First-principles data

## cubic Ta2ReZn(310) surface (space group Fm-3m)
DFT-PBEsol results
work function: 4.37 eV